First-principles data

* Rb2BaMgBr6 [Fm-3m, #225]: r2SCAN+rVV10 net moment 0.00 μB/atom
* Tl3LuNb2O8 [P-3m1, #164]: r2SCAN+rVV10 energy of formation -2.42 eV/atom
* Nb4Co7Ga2Ge2 [P-42_1m, #113]: r2SCAN energy of formation -0.30 eV/atom
* Ta2W5Ni2 [I4/mmm]: r2SCAN bulk modulus 278 GPa